Computed values

| Crystal | Space group | System | Functional | Remark | log₁₀ c_v for 50% He trapping at 100 °C (c_v in vacancies per host atom) | log₁₀ c_v for 50% He trapping at 400 °C (c_v in vacancies per host atom) | log₁₀ c_v for 50% He trapping at 800 °C (c_v in vacancies per host atom) |
|---|---|---|---|---|---|---|---|
| Al₃Sc | Pm3̄m | He at a vacancy trap on the Sc sublattice | PBEsol on rescaled r²SCAN geometries | not checked against measurements | -29.8 | -17.0 | -11.0 |